When a free-standing 2D crystal of Sn2HfS6 is calculated with HSE06, the calculated smallest direct gap is 2.434 eV.
When V5Ge in P-62m is calculated with PBEsol, the frequency of the lowest Γ-point optical mode (negative values denote imaginary frequencies) is -74.62 cm⁻¹.
When La2GeBr2 in P-3m1 (+3.38% shear strain between [1-100] and [11-20]) is calculated with LAK (remark: doubtful), the electron effective mass is 0.35 m0.
When AgCuCd4 in C2/m is calculated with PET-OMat-S (machine-learned potential), the G_VRH is 13.73 GPa, the Hill-averaged Young's modulus is 38.48 GPa, the Voigt-Reuss-Hill Poisson ratio ν_VRH is 0.402, the longitudinal wave velocity of the polycrystalline aggregate is 3.054 km/s, the transverse wave speed c_T in a polycrystalline solid is 1.238 km/s and the Debye temperature (elastic) is 155.9 K.
When ordered Mg1.5Cd0.5SnO3 in P4mm is calculated with TASK, the hole effective mass (harmonic mean over directions) is 1.319 m0.
We ran MACE-MPA-0 (machine-learned potential) on Co2IrNi in P4/mmm and found that its frequency of the lowest Γ-point optical mode (negative values denote imaginary frequencies) is 132.7 cm⁻¹.
When Rh7Ag in Fm-3m (+2.4% biaxial strain in the (001) plane) is calculated with vdW-DF3-opt2, the atomic volume is 14.5 Å³/atom.
We ran PBEsol on Li3PO4 in Pnma (+3% biaxial strain in the (010) plane, other dimensions held) and found that its strain energy E_s is 8.311 meV per atom and its half-trace of the in-plane stress tensor (compression negative) is 4.276 GPa.
When AuNiS2 in P6_3/mmc is calculated with PBEsol, the atomic volume is 16.7 Å³/atom.
When SrRhIrGe2 in I-4m2 (+1% biaxial strain in the (110) plane) is calculated with PBEsol, the N(E) within ~0.2 eV of E_F is 0.282 states/eV per atom, the strain energy E_s is 2.295 meV per atom and the half-trace of the in-plane stress tensor (compression negative) is 2.069 GPa.
We ran SevenNet-l3i5 (machine-learned potential) on BaGa2Al2O7 in R32 and found that its atomic volume is 18.8 Å³/atom.
When FePd5Sb in P4/mmm (-1.5% uniaxial strain along [110]) is calculated with PBEsol, the cell length a is 3.884 Å, the c lattice constant is 7.390 Å, the density is 10.57 g/cm^3, the nearest-neighbor distance averaged over all atoms is 2.671 Å, the distance from antimony to the closest atom in its first coordination shell is 2.658 Å and the maximum distance from Sb to its first-shell neighbors is 2.658 Å.
In the lab, unstrained CdSiP2 (chalcopyrite, I-42d) shows a hole mass of 0.7 m_e. When chalcopyrite cadmium silicon phosphide (+0.75% biaxial strain in the (001) plane) is calculated with OFR2, the hole effective mass (harmonic mean over directions) is 0.281 m0, the strain energy E_s is 0.659 meV per atom and the half-trace of the in-plane stress tensor (compression negative) is 0.733 GPa.
We ran SevenNet-0 (machine-learned potential) on Ba2Ag2ZrSe4S in Cm (remark: without LO-TO splitting) and found that its maximum zone-center phonon frequency (no LO-TO splitting) is 228 cm⁻¹.
When Sc2Ni9Ga in P4/mmm (+1.2% biaxial strain in the (001) plane) is calculated with HSEsol, the calculated band gap is 0.00 eV.
When unstrained Hf3N4 (cubic (c-Hf3N4), I-43d) is measured, the band gap is 1.8 eV. We ran HSE06 on cubic hafnium(IV) nitride in I-43d (+2.4% uniaxial strain along [111], other dimensions held) and found that its calculated smallest direct gap is 1.963 eV, its hole effective mass (harmonic mean over directions) is 0.540 m0, its strain energy E_s is 6.454 meV per atom and its stress along the uniaxial loading direction (positive for tension) is 7.384 GPa.
We ran r2SCAN on Sc2Ni2Zn in Immm (at 2 GPa) and found that its atomic volume is 15.4 Å³/atom.
When CaLa2PbO6 in R-3 is calculated with rSCAN, the calculated band gap is 3.18 eV.
We ran MGGAC on Be2Si2P3As in P1 (P1 order with 58% unlike pairs) and found that its electron effective mass is 0.33 m0.
When Nb2TiMo in P4/mmm (-0.5% uniaxial strain along [001]) is calculated with LDA, the N(E) within ~0.2 eV of E_F is 1.393 states/eV per atom and the mean magnitude of the group velocity on the Fermi surface is 3.859 10⁵ m/s.
When Zn3STe2 in Imm2 is calculated with r2SCAN, the electron effective mass is 0.14 m0.
We ran PBEsol on Sc2Cr2CSi2 in C2/m and found that its N(E) within ~0.2 eV of E_F is 0.383 states/eV per atom.
We ran PBEsol on UAuCu4 in F-43m (+1.6% uniaxial strain along [001]) (remark: not the ground state; doubtful: a reported test of magnetic order or of stability may not show what is said of it) and found that its magnetic moment is 0.21 μB per atom.
When Hf3P4 in C2/m is calculated with PBEsol, the ΔH_f is -1.02 eV per atom.